With r²SCAN, we obtain for Mg2Rh4GaSn (P4/mmm) a shortest Mg–Rh bond length of 2.64 Å, a shortest Rh–Ga bond length of 2.64 Å and a shortest Rh–Sn bond length of 2.70 Å.

Calculations on LaCu4As3 (P4/mmm) with r²SCAN yield a shortest Cu–As bond length of 2.43 Å and a shortest La–As bond length of 3.22 Å.

With r²SCAN+rVV10, we obtain for C19H24N4O2 (P1) a shortest H–N bond length of 1.02 Å, a shortest C–H bond length of 1.08 Å, a shortest C–O bond length of 1.25 Å and a C–C nearest-neighbor distance of 1.39 Å.

With r²SCAN+U, we obtain for TlFe(PO4)2 (C2/m) a shortest P–O bond length of 1.51 Å, a shortest Fe–O bond length of 1.92 Å and a shortest Tl–O bond length of 2.13 Å.